When Al2GeSiO7 (space group Cm) is calculated with hybrid DFT (HSE06), the computed minimum vertical band gap is 5.359 eV.
When trigonal CdHgSSe (space group P3m1) ((0001) in-plane biaxial strain of -2%) is calculated with DFT (PBEsol), the ΔE vs. the undeformed cell is 6.347 meV atom⁻¹ and the average in-plane normal stress (+ tensile, − compressive) is -1.825 GPa.